DFT results

| crystal | symmetry | system | method | remark | average electron effective mass [m₀] |
|---|---|---|---|---|---|
| C2H4N2S2 | P21/c | at 3 GPa | rVV10 | doubtful | 1.63 |
| VGaF3 | Pm-3m | - | MS1 | - | 0.51 |
| Tl2O | R-3m | -0.75% uniaxial strain along [11-20] | r2SCAN+D3(BJ) | doubtful | 0.18 |
| TlAt | Fm-3m | - | r²SCAN | - | 0.26 |
| CaPtP6 | C2/m | - | TASK | doubtful | 0.46 |
| C6H8Cl2N2Ni | P2/c | - | r2SCAN+rVV10 | - | 2.18 |
| CsInSnF6 | P312 | - | PBEsol+D3(BJ) | doubtful: it relaxed to a cell whose proportions differ from the given one's by over 8% | 1.84 |
| C7H7ClN2S | P-1 | at 2 GPa | HSE06+D3 | doubtful | 3.72 |
| C8H4N2S2 | P21/c | at 6 GPa | HSE06+D3(BJ) | - | 3.63 |
| CuCdGaS3 | Cc | P1 order with 71% unlike pairs | AM05 | - | 0.12 |
| Ge4RuP4 | P1 | -0.75% uniaxial strain along [100] | MVS | doubtful | 0.27 |
| Mg2SiO4 | P-3m1 | -2.4% biaxial strain in the (0001) plane, other dimensions held | PBEsol | - | 0.41 |